Simulation summary

Crystal & Space group & System & Functional & Remark & Result \\
\hline
alpha-Al2O3 & R-3c & F on O's site next to a vacancy of O, net spin 1 μB at charge 0 and 0 μB at charge -1 & HSE06 hybrid DFT & - & E(0/1-) - E$_{VBM}$ 7.05 eV; E$_{CBM}$ - E(0/1-) 1.07 eV \\
beta-gallium oxide & - & sulfur–vacancy defect pair (S$_{\mathrm{O}}$–v$_{\mathrm{Ga}}$), on the Ga site with 4 O neighbours at a mean 1.84 Å and the O site with 3 Ga neighbours at a mean 1.87 Å, net spin 1 μB at charge +2 and 0 μB at charge +1, in a metastable form at charge +1 & HISS & it has rearranged away from the named sites; one charge is never the lowest (negative U); the same atoms are lower as another defect; this method missed its lab check & E(2+/1+) - E$_{VBM}$ 3.75 eV; E$_{CBM}$ - E(2+/1+) 1.64 eV \\
ordered Hf$_{0.5}$Zr$_{0.5}$O$_2$ & P2$_1$, #4 & sulfur atom occupying an oxygen lattice site (S$_{\mathrm{O}}$), an ordered alloy, on the 2a site with 2 Zr + 1 Hf + 1 O neighbours at a mean 2.21 Å & DD-RSH-CAM & an unsure finite-size correction; a charge may not be stable & E(6+/2+) - E$_{VBM}$ 2.27 eV; E$_{CBM}$ - E(6+/2+) 4.45 eV \\
cubic ordered In$_{0.25}$Al$_{0.75}$As & P-43m, #215 & niobium atom occupying an aluminum lattice site (Nb$_{\mathrm{Al}}$), an ordered alloy & DD-RSH-CAM & less sure for a partly filled d or f shell; a charge may not be stable & E(2+/1+) - E$_{VBM}$ 0.06 eV; E$_{CBM}$ - E(2+/1+) 2.20 eV \\
gallium nitride & - & calcium–sulfur defect pair (Ca$_{\mathrm{Ga}}$–S$_{\mathrm{N}}$), net spin 1 μB at charge +1 and 0 μB at charge 0 & HISS & this method missed its lab check & E(1+/0) - E$_{VBM}$ 0.63 eV; E$_{CBM}$ - E(1+/0) 3.42 eV \\
zircon-type hafnium silicate & - & nitrogen atom occupying an oxygen lattice site (N$_{\mathrm{O}}$), net spin 0 μB at charge +1 and 1 μB at charge 0 & HISS & one charge is never the lowest (negative U); the same atoms are lower as another defect; the spin is unsure; this method missed its lab check & E(1+/0) - E$_{VBM}$ 1.86 eV; E$_{CBM}$ - E(1+/0) 6.34 eV \\
orthorhombic ordered Mg$_{0.5}$Zn$_{0.5}$O & Pmc2$_1$, #26 & yttrium atom occupying a magnesium lattice site (Y$_{\mathrm{Mg}}$), an ordered alloy & DD-RSH-CAM + a hydrogenic model with r2SCAN's band mass & the host's gap may be too wide; this method missed its lab check & E(1+/0) - E$_{VBM}$ 5.65 eV; E$_{CBM}$ - E(1+/0) 0.08 eV \\
aluminum nitride & - & phosphorus atom occupying an aluminum lattice site (P$_{\mathrm{Al}}$), net spin 1 μB at charge -3 and 0 μB at charge -4 & HISS & one charge is never the lowest (negative U); an unsure charge correction; this method missed its lab check & E(3-/4-) - E$_{VBM}$ 5.98 eV; E$_{CBM}$ - E(3-/4-) 0.64 eV \\